Simulation summary

crystal; space group; case; method; calculated smallest direct gap [eV]
TlHgRbCl₆(112̄0) surface; P312, #149; 13.6 Å thick; r²SCAN; 2.730
LiBa2AlS4; P21/m; (100) surface, 13.7 Å film; HSE06; 3.008
Ga₃InN₃As(010) surface; Cm, #8; 3.5 Å thick; optB88-vdW; 1.961
Ga₃P₂As(010) surface; Cc, #9; 11.7 Å thick; HISS; 2.608